Task: estimate the DFT (r2SCAN) result for In$_2$TeS$_4$ (100) [I4/m] (7.3 Å film).
Answer: theoretical VBM–CBM gap 2.08 eV